With r2SCAN, we obtain for antimony on the indium site in indium(III) phosphide (net spin 1 μB at charge +1 and 0 μB at charge 0) (remark: such energies were too low in their lab check) a vertical absorption energy for exciting an electron from the defect at charge 0 to the conduction band of 0.31 eV and a vertical emission energy for radiative hole capture at charge state 0 of 0.72 eV.